Computed values

Q: What does GGA-PBEsol give for the band of the antisymmetric N-H stretch of NH2 bonded to N and Ru (one mode per cell) at the reacting site after the step O-Ru(EtCp)* + N2H4 → O-Ru(NHNH2)* + EtCpH (earlier: Ru(EtCp)(dmpd) binds at O-H and loses dmpd as Hdmpd; dmpd = 2,4-dimethylpentadienyl) on alpha-cristobalite SiO2 (101) surface carrying 4.9 × 10¹⁴ single silanols/cm² (A_cell = 1.6 nm²) (remark: such values missed their lab check in r2SCAN+rVV10; the product may have lower forms)?
A: The harmonic vibrational frequency is 3387 cm⁻¹.